Calculations on the clean Ti-terminated TiN(111) surface with an adsorbed Rh_2 cluster (lowest-energy isomer identified, without surface reaction) with RPBE (remark: the same calculation in r2SCAN+rVV10 missed its lab check; the program warned about an electronic state; the slab's magnetism may be an artefact) yield a binding energy per atom against isolated adatoms (positive if bound) of 0.03 eV, an energy to detach one atom as an isolated adatom of 0.05 eV, an energy per atom relative to the bulk metal of -0.79 eV and a binding energy per atom against free atoms (positive if bound) of 5.77 eV.
Calculations on a 6-atom Al cluster on monolayer WSe2 (lowest form found, unreacted with the surface) with HSE06+D3(BJ)//r²SCAN+rVV10 (remark: the same calculation in r2SCAN+rVV10 missed its lab check; the program warned about an electronic state) yield a binding energy per atom against isolated adatoms (positive if bound) of 1.17 eV.
Calculations on Sb_3 cluster supported on a MoS2 monolayer (lowest-energy isomer identified, without surface reaction) with DFT (PBEsol) (remark: the same calculation in r2SCAN+rVV10 missed its lab check) yield a binding energy per atom against isolated adatoms (positive if bound) of 1.72 eV, an energy to detach one atom as an isolated adatom of 2.43 eV and a binding energy per atom against free atoms (positive if bound) of 2.19 eV.
With RPBE, we obtain for a 3-atom Pt cluster on Ru(0001), with a full layer of H in fcc hollows (most stable structure found, including reactions with the surface) (remark: the same calculation in r2SCAN+rVV10 missed its lab check; it reacts with the surface, and a lower structure may well be missing) a binding energy per atom against isolated adatoms (positive if bound) of 0.66 eV, an energy per atom relative to the bulk metal of 0.41 eV and a binding energy per atom against free atoms (positive if bound) of 4.42 eV.
With DFT (PBEsol), we obtain for Cu2/H-Si(110), with one H on every top Si atom (lowest-energy isomer identified, without surface reaction) (remark: the same calculation in r2SCAN+rVV10 missed its lab check; rests on an intact structure that is metastable against reacting with the surface) a binding energy per atom against isolated adatoms (positive if bound) of 0.07 eV, an energy to detach one atom as an isolated adatom of 0.14 eV, an energy per atom relative to the bulk metal of 1.87 eV and a binding energy per atom against free atoms (positive if bound) of 2.21 eV.
Calculations on Ti2 cluster adsorbed on graphene (lowest-energy isomer identified, without surface reaction) with DFT (PBEsol) (remark: the same calculation in r2SCAN+rVV10 missed its lab check) yield a binding energy per atom against isolated adatoms (positive if bound) of 1.04 eV, an energy to detach one atom as an isolated adatom of 2.08 eV, an energy per atom relative to the bulk metal of 2.68 eV and a binding energy per atom against free atoms (positive if bound) of 3.14 eV.
With DFT (PBEsol), we obtain for a 6-atom Cu nanocluster on the (0001) face of 4H-SiC, with one hydrogen atom bound to each outermost silicon atom (lowest-energy isomer identified, without surface reaction) (remark: the same calculation in r2SCAN+rVV10 missed its lab check; rests on an intact structure that is metastable against reacting with the surface) a binding energy per atom against isolated adatoms (positive if bound) of 1.42 eV, an energy per atom relative to the bulk metal of 1.63 eV, a binding energy per atom against free atoms (positive if bound) of 2.44 eV, an energy to split into adsorbed clusters of 4 and 2 atoms of 2.28 eV and an energy to split into adsorbed clusters of 3 and 3 atoms of 2.68 eV.
Calculations on Al_5/β-Si3N4(0001) (bare surface) (lowest-energy isomer identified, without surface reaction) with rev-vdW-DF2 (remark: the same calculation in r2SCAN+rVV10 missed its lab check; a cluster changed between flat and heaped in this method; the surface is metastable, as it has a lower form) yield a binding energy per atom against isolated adatoms (positive if bound) of -0.27 eV, an energy per atom relative to the bulk metal of -0.87 eV, a binding energy per atom against free atoms (positive if bound) of 4.22 eV and an energy to split into adsorbed clusters of 3 and 2 atoms of -0.40 eV.
With HSE06+D3(BJ)//r²SCAN+rVV10, we obtain for a 2-atom Ta cluster on the bare m-HfO2(-111) surface (lowest-energy isomer identified, without surface reaction) (remark: the same calculation in r2SCAN+rVV10 missed its lab check; rests on an intact structure that is metastable against reacting with the surface) a binding energy per atom against isolated adatoms (positive if bound) of 1.28 eV, an energy to detach one atom as an isolated adatom of 2.55 eV and a binding energy per atom against free atoms (positive if bound) of 4.65 eV.
Calculations on a 5-atom W cluster on bare Ta-terminated θ-TaN(0001) (lowest-energy isomer identified, without surface reaction) with RPBE (remark: the same calculation in r2SCAN+rVV10 missed its lab check; a larger cell may hold a lower, longer shape) yield a binding energy per atom against isolated adatoms (positive if bound) of 0.59 eV, an energy to detach one atom as an isolated adatom of 0.37 eV, an energy per atom relative to the bulk metal of 1.07 eV, a binding energy per atom against free atoms (positive if bound) of 6.58 eV and an energy to split into adsorbed clusters of 3 and 2 atoms of 0.71 eV.
Calculations on a 3-atom Ru cluster on bare rutile TiO2(110) (lowest form found, unreacted with the surface) with r²SCAN+rVV10 (remark: this method missed its lab check; depends on the slab's thickness) yield a binding energy per atom against isolated adatoms (positive if bound) of 1.34 eV, an energy to detach one atom as an isolated adatom of 1.91 eV, an energy per atom relative to the bulk metal of 2.83 eV and a binding energy per atom against free atoms (positive if bound) of 3.84 eV.
With r²SCAN+rVV10, we obtain for Ti cluster with 3 atoms on Ti(0001) (lowest-energy isomer identified, without surface reaction) (remark: this method missed its lab check; the slab's magnetism may be an artefact) a binding energy per atom against isolated adatoms (positive if bound) of 0.09 eV, an energy to detach one atom as an isolated adatom of 0.25 eV, an energy per atom relative to the bulk metal of 0.59 eV and a binding energy per atom against free atoms (positive if bound) of 4.28 eV.
With RPBE, we obtain for Sn_4 cluster adsorbed on Co(0001) (lowest-energy isomer identified, without surface reaction) (remark: the same calculation in r2SCAN+rVV10 missed its lab check) a binding energy per atom against isolated adatoms (positive if bound) of 0.18 eV, an energy to detach one atom as an isolated adatom of 0.21 eV, a binding energy per atom against free atoms (positive if bound) of 3.56 eV and an energy to split into adsorbed clusters of 2 and 2 atoms of 0.27 eV.
Calculations on silver cluster (n = 6) on a bare TaC(100) substrate (lowest-energy isomer identified, without surface reaction) with RPBE (remark: the same calculation in r2SCAN+rVV10 missed its lab check) yield a binding energy per atom against isolated adatoms (positive if bound) of 0.43 eV, an energy to detach one atom as an isolated adatom of 0.57 eV, an energy per atom relative to the bulk metal of 0.42 eV, a binding energy per atom against free atoms (positive if bound) of 1.59 eV, an energy to split into adsorbed clusters of 4 and 2 atoms of 0.82 eV and an energy to split into adsorbed clusters of 3 and 3 atoms of 1.29 eV.
Calculations on a 3-atom Ti cluster on single-layer hexagonal BN (lowest-energy isomer identified, without surface reaction) with r²SCAN+rVV10 (remark: this method missed its lab check) yield a binding energy per atom against isolated adatoms (positive if bound) of 1.35 eV, an energy to detach one atom as an isolated adatom of 2.85 eV, an energy per atom relative to the bulk metal of 2.69 eV and a binding energy per atom against free atoms (positive if bound) of 2.18 eV.
With HSE06+D3(BJ)//r²SCAN+rVV10, we obtain for a supported Ag_4 cluster on hydroxylated α-Al2O3(0001) at a bridging-OH density of 15.3 nm⁻² (lowest-energy isomer identified, without surface reaction) (remark: the same calculation in r2SCAN+rVV10 missed its lab check) a binding energy per atom against isolated adatoms (positive if bound) of 0.99 eV, a binding energy per atom against free atoms (positive if bound) of 1.52 eV and an energy to split into adsorbed clusters of 2 and 2 atoms of 0.83 eV.
Calculations on nickel cluster (n = 2) on a bare NiAl(110) substrate (lowest-energy isomer identified, without surface reaction) with r²SCAN+rVV10 (remark: this method missed its lab check) yield a binding energy per atom against isolated adatoms (positive if bound) of 0.12 eV, an energy to detach one atom as an isolated adatom of 0.24 eV, an energy per atom relative to the bulk metal of 1.08 eV and a binding energy per atom against free atoms (positive if bound) of 3.76 eV.
With DFT (PBEsol), we obtain for a 6-atom Sn cluster on W(110) (lowest form found, unreacted with the surface) (remark: the same calculation in r2SCAN+rVV10 missed its lab check; a larger cell may hold a lower, longer shape) a binding energy per atom against isolated adatoms (positive if bound) of 0.15 eV, an energy to detach one atom as an isolated adatom of 0.09 eV, an energy to split into adsorbed clusters of 4 and 2 atoms of -0.07 eV and an energy to split into adsorbed clusters of 3 and 3 atoms of -0.05 eV.
Calculations on antimony cluster (n = 6) on a bare GaN(10-10) substrate (lowest-energy isomer identified, without surface reaction) with HSE06+D3(BJ)//r²SCAN+rVV10 (remark: the same calculation in r2SCAN+rVV10 missed its lab check; a larger cell may hold a lower, longer shape) yield a binding energy per atom against isolated adatoms (positive if bound) of 1.01 eV, a binding energy per atom against free atoms (positive if bound) of 3.52 eV and an energy to split into adsorbed clusters of 4 and 2 atoms of 0.37 eV.
With rev-vdW-DF2, we obtain for antimony cluster (n = 4) on a bare AlN(10-10) substrate (lowest-energy isomer identified, without surface reaction) (remark: the same calculation in r2SCAN+rVV10 missed its lab check) a binding energy per atom against isolated adatoms (positive if bound) of 0.93 eV, an energy to detach one atom as an isolated adatom of 1.55 eV, a binding energy per atom against free atoms (positive if bound) of 3.31 eV and an energy to split into adsorbed clusters of 2 and 2 atoms of 0.66 eV.
Calculations on Cu_4 on the (101) face of α-cristobalite SiO2, single silanol number 4.9 OH/nm² (lowest-energy isomer identified, without surface reaction) with rev-vdW-DF2 (remark: the same calculation in r2SCAN+rVV10 missed its lab check; the flat form isn't level) yield a binding energy per atom against isolated adatoms (positive if bound) of 1.39 eV, an energy per atom relative to the bulk metal of 1.74 eV, a binding energy per atom against free atoms (positive if bound) of 1.86 eV and an energy to split into adsorbed clusters of 2 and 2 atoms of 0.82 eV.
With r²SCAN+rVV10, we obtain for Ir_3 cluster adsorbed on Al(111) (most stable structure found, including reactions with the surface) (remark: this method missed its lab check; may include a change of the surface itself; it reacts with the surface, and a lower structure may well be missing) a binding energy per atom against isolated adatoms (positive if bound) of 1.91 eV, an energy per atom relative to the bulk metal of -1.05 eV and a binding energy per atom against free atoms (positive if bound) of 8.62 eV.
With DFT (PBEsol), we obtain for Rh_5 cluster supported on a MoSe2 monolayer (lowest-energy isomer identified, without surface reaction) (remark: the same calculation in r2SCAN+rVV10 missed its lab check) a binding energy per atom against isolated adatoms (positive if bound) of 0.85 eV, an energy to detach one atom as an isolated adatom of 1.37 eV, an energy per atom relative to the bulk metal of 2.29 eV and a binding energy per atom against free atoms (positive if bound) of 4.39 eV.
Calculations on Rh_4/β-Mo2N(001) (bare surface) (lowest-energy isomer identified, without surface reaction) with DFT (PBEsol) (remark: the same calculation in r2SCAN+rVV10 missed its lab check) yield a binding energy per atom against isolated adatoms (positive if bound) of 0.05 eV, an energy per atom relative to the bulk metal of 0.62 eV and a binding energy per atom against free atoms (positive if bound) of 6.06 eV.
With RPBE, we obtain for Mo_4 cluster adsorbed on Cu(111) (lowest-energy isomer identified, without surface reaction) (remark: the same calculation in r2SCAN+rVV10 missed its lab check) a binding energy per atom against isolated adatoms (positive if bound) of 1.72 eV, an energy to detach one atom as an isolated adatom of 2.08 eV, an energy per atom relative to the bulk metal of 1.89 eV, a binding energy per atom against free atoms (positive if bound) of 3.76 eV and an energy to split into adsorbed clusters of 2 and 2 atoms of 1.53 eV.
Calculations on W_6 cluster adsorbed on Ag(111) (lowest-energy isomer identified, without surface reaction) with RPBE (remark: the same calculation in r2SCAN+rVV10 missed its lab check; rests on an intact structure that is metastable against reacting with the surface) yield a binding energy per atom against isolated adatoms (positive if bound) of 3.18 eV, an energy to detach one atom as an isolated adatom of 3.84 eV, an energy per atom relative to the bulk metal of 2.62 eV, a binding energy per atom against free atoms (positive if bound) of 5.03 eV, an energy to split into adsorbed clusters of 4 and 2 atoms of 4.56 eV and an energy to split into adsorbed clusters of 3 and 3 atoms of 3.96 eV.
Calculations on 6-atom Sb cluster on clean W2N(001) in the tetragonal β-Mo2N structure type (lowest-energy isomer identified, without surface reaction) with DFT (PBEsol) (remark: the same calculation in r2SCAN+rVV10 missed its lab check; the surface is metastable, as it has a lower form) yield a binding energy per atom against isolated adatoms (positive if bound) of -0.55 eV, an energy to detach one atom as an isolated adatom of -0.39 eV, a binding energy per atom against free atoms (positive if bound) of 4.69 eV, an energy to split into adsorbed clusters of 4 and 2 atoms of 1.61 eV and an energy to split into adsorbed clusters of 3 and 3 atoms of 1.55 eV.
With r²SCAN+rVV10, we obtain for tin cluster (n = 6) on a bare MgO(100) substrate (lowest-energy isomer identified, without surface reaction) (remark: this method missed its lab check) a binding energy per atom against isolated adatoms (positive if bound) of 1.36 eV, an energy to detach one atom as an isolated adatom of 1.90 eV, a binding energy per atom against free atoms (positive if bound) of 2.88 eV, an energy to split into adsorbed clusters of 4 and 2 atoms of 1.57 eV and an energy to split into adsorbed clusters of 3 and 3 atoms of 2.50 eV.
With DFT (PBEsol), we obtain for Cu_6 cluster supported on a MoTe2 monolayer (lowest-energy isomer identified, without surface reaction) (remark: the same calculation in r2SCAN+rVV10 missed its lab check) a binding energy per atom against isolated adatoms (positive if bound) of 0.95 eV, an energy per atom relative to the bulk metal of 1.38 eV, a binding energy per atom against free atoms (positive if bound) of 2.69 eV, an energy to split into adsorbed clusters of 4 and 2 atoms of 2.34 eV and an energy to split into adsorbed clusters of 3 and 3 atoms of 2.54 eV.